First-principles data

LDA predicts that LiNbO3-type ZnSnO3 (space group R3c) has a calculated E$_{gap}$ of 1.33 eV. As measured, it has a band gap of 3.4 eV.
r2SCAN gives BaPbHf$_2$O$_6$ (barium lead hafnium oxide) (space group Imm2) a hole effective mass (harmonic mean over directions) of 1.195 m0.